Calculated properties

Task: estimate the TASK result for an O vacancy with added F near the interface of amorphous La2O3 on amorphous SiO2 (6.1 Å into the amorphous La2O3 from interface 1) (remark: one site in one model; a metastable level in HSE06; includes a wider rearrangement of the stack; the same calculation in HSE06 missed its lab check).
Answer: ε(+2/+1) − E_VBM, a-La2O3 0.38 eV

Task: estimate the r²SCAN + transition-state theory with a kT/h prefactor result for a regular Si-O bond near the interface of SiO2 on relaxed Si0.25Ge0.75(001) (0.4 Å into the Si0.25Ge0.75 from interface 1, total charge 0, reaction: Si-O + H2 → Si-H + H-O) (remark: one path at one site in one model; not checked against measurements).
Answer: log10 of the forward rate constant (s⁻¹) from the ZPE-corrected barrier at 125 °C -15.0 and log10 of the forward rate constant (s⁻¹) from the ZPE-corrected barrier at 400 °C -3.4

Q: What does r²SCAN on HSE06 geometries give for an interstitial fluorine atom neighboring a barium atom occupying a hafnium lattice site in monoclinic HfO2 (charge 0, spin 1/2, about C1 symmetry, nucleus: O with 2 Hf at 2.08 to 2.23 Å, 1 O at 2.33 Å and 1 Ba at 2.43 Å, with the most spin) (remark: a lower, rearranged state exists)?
A: The electric quadrupole interaction constant eQV_zz/h of O-17 is -10.8 MHz and the atomic spin population (Voronoi partitioning) is 0.646 electrons.

Task: estimate the transition-state theory on HSE06-D3(BJ)//r²SCAN+rVV10 result for the reaction Si-H* + SiH3(NSi2H6) → Si-NSi2H6* + SiH4 (ligand's swap with surface hydrogen) on Si(100)-(2×1), with one H on each dimer atom (1.18 nm² cell) (remark: not checked against measurements).
Answer: log10 reaction rate (s⁻¹ per free site, from the gas, 1 Torr, 100 °C) -14.0, log10 reaction rate (s⁻¹ per free site, from the gas, 1 Torr, 200 °C) -11.3, log10 reaction rate (s⁻¹ per free site, from the gas, 1 Torr, 300 °C) -9.5, log10 reaction rate (s⁻¹ per free site, from the gas, 1 Torr, 400 °C) -8.2, log10 k for the surface reaction of the adsorbed reactant (k in s⁻¹, 100 °C) -9.9 and log10 k for the surface reaction of the adsorbed reactant (k in s⁻¹, 200 °C) -5.5

Task: estimate the r²SCAN+rVV10 result for the short-circuited Ru(0001)/Pca2_1-Hf0.5Zr0.5O2(111)/Ru(0001) heterostructure (6 cation planes thick, ordered alloy, hcp Ru strained to fit the film, abrupt single-domain model, polarization counted from cubic fluorite, with V in place of all the outermost cations and 1/2 O added for each outermost cation at its top interface, polarized away from the top interface, at the interface that the polarization points away from) (remark: not checked against measurements; the film reconstructed here).
Answer: d_int (last cation plane of the film to first plane of the electrode) 3.31 angstrom, out-of-plane buckling of the electrode's atomic layer adjacent to the film 0.08 angstrom, σ_Bader (electrode half next to the interface) 3.83 e/nm², average Bader charge of the film's outermost O atoms -0.92 e and maximum vertical offset Δz of the film's O from its outermost cations (positive toward the electrode) 1.48 angstrom

Q: What does PBEsol on rescaled r²SCAN geometries give for an interstitial helium atom in Ti2AlC in #194 (He(g) → He at the minimum-energy site, neighbors: 2 Ti, 3 Al) (remark: not checked against measurements)?
A: The solution energy without ZPE correction is 2.39 eV and the ΔE_sol (with r2SCAN ZPE correction) is 2.46 eV.

Task: estimate the HSE06 hybrid DFT result for an interstitial hydrogen atom neighboring a silver atom occupying a zinc lattice site in zinc-blende ZnS in #216 (most stable configuration of each charge state) (remark: not checked against measurements).
Answer: CTL (+1/0) referenced to the valence band edge, cell volume changed hydrostatically by -1.5% 0.060 eV, CTL (+1/0) referenced to the valence band edge, cell volume changed hydrostatically by +1.5% 0.085 eV, ε(+1/0) − E_VBM at -2% (001) biaxial strain, lowest-energy orientation 0.045 eV, ε(+1/0) − E_VBM at +2% (001) biaxial strain, lowest-energy orientation 0.047 eV, thermodynamic transition level (+1/0) relative to the valence band maximum, uniaxial stress along [110] giving -1% strain, energetically preferred orientation 0.054 eV and thermodynamic transition level (+1/0) relative to the valence band maximum, uniaxial stress along [110] giving +1% strain, energetically preferred orientation 0.077 eV

Task: estimate the r2SCAN meta-GGA result for an O atom (bonded to 1 In and 3 Zn; 2.91 Å from the defect) at an O vacancy holding two H (charge 0; as two H on metals; the missing O was bonded to 2 In and 2 Zn; nearest metals Zn at 1.9 Å, In at 2.2 Å, In at 2.5 Å, Zn at 2.7 Å and Zn at 3.6 Å) in amorphous In-Zn oxide (In:Zn = 1:5) (remark: such values missed their lab check; a learned potential made the glass).
Answer: ¹⁷O QCC (C_Q) -2.13 MHz and asymmetry parameter η of the electric field gradient tensor 0.70